Computed values

clean GaP(110), neutral Si atom on P's site, 1.25 nm² cell | r2SCAN+rVV10 (remark: this method missed its lab check) | surface segregation energy referenced to layer 6, negative if favored -0.41 eV | ΔE_seg from layer 6 to layer 2, negative when the atom prefers layer 2 -0.16 eV | E_seg (layer 6 → layer 3), negative if favorable -0.08 eV | ΔE_seg (L6 → L4), <0 favourable -0.06 eV
clean InP(001)-2×4 with mixed dimers, neutral B atom on In's site, 2.77 nm² cell | r2SCAN+rVV10 (remark: this method missed its lab check) | surface segregation energy referenced to layer 6, negative if favored 0.35 eV | segregation energy from the sixth atomic layer to the second atomic layer (a fourfold site next to two cations) (negative if favourable) 0.14 eV | segregation energy from the sixth atomic layer to the second atomic layer (a threefold site next to one cation) (negative if favourable) 0.01 eV | ΔE_seg (L6 → L4), <0 favourable -0.32 eV